DFT results

trimethyl(pyrrolidino)silane adsorbed on Co(0001), with a full layer of H in fcc hollows, not dissociated, surface concentration 1.19E14 cm-2 by r2SCAN+rVV10 => closest nonbonded contact between adsorbate H and surface Co 2.90 Å, largest Δr(Si–N) upon adsorption 0.016 Å, largest Δr(C–N) upon adsorption 0.011 Å